First-principles data

formula & case & theory & remark & infrared band strength per cell for out-of-plane polarisation [km/mol] \\
\hline
amorphous SiO₂ with a surface OH density of 4.1 nm⁻² & band of the bend of OH bonded to Si (mixed with the motion of the slab's own bonds; Si-O stretch of OH bonded to Si; the 2nd highest in wavenumber of 3 such; one mode per cell) at the reacting site before the step O-H* + Si(nPr)(OMe)3 → O-Si(OMe)3* + C3H8, 1.5 nm² surface cell & GGA-PBEsol & not checked against measurements; one small patch, and a learned potential made the glass; less sure, as it couples to atoms that were held & 55 \\